Calculated properties

- PbGeSi14 (P-4m2): rSCAN (remark: doubtful: the gap is so narrow that the bands may be inverted) hole mass (harmonic mean over directions) 0.199 m_e